Computed values

HSE06 on r²SCAN geometries gives an O atom (neighbours Zn at 1.83 Å (which has 3 O), In at 2.16 Å (5 O), In at 2.21 Å (5 O); 3.89 Å from the defect) at an O vacancy (charge +1; the missing O was bonded to 3 In and 1 Ga; nearest metals In at 2.3 Å, Ga at 2.3 Å, In at 2.4 Å, In at 2.5 Å and In at 3.6 Å) in underdense amorphous InGaZnO₄ of density 4.75 g/cm³ (remark: not checked against measurements; a learned potential made the glass; this form is never the stable one in HSE06) an isotropic ¹⁷O hyperfine coupling of -29.8 MHz, a principal ¹⁷O hyperfine value (smallest in size) of -15.9 MHz, a principal ¹⁷O hyperfine value (middle in size) of -16.2 MHz and a principal ¹⁷O hyperfine value (largest in size) of -57.1 MHz.